rev-vdW-DF2 predicts that subsurface carbon occupying an interstitial position in Si-terminated IrSi(011) (axes b < a < c, 1.3 C atoms/nm², most stable site up to 2.15 Å deep) (remark: a whole plane shifted sideways, so it may depend on the slab's size) has a perpendicular height of carbon measured from the outermost atoms of the clean surface of -2.39 Å, a r(C–nearest Ir) of 1.93 Å, a r(C–nearest Si) of 1.95 Å and a Bader charge on C of -0.96 e.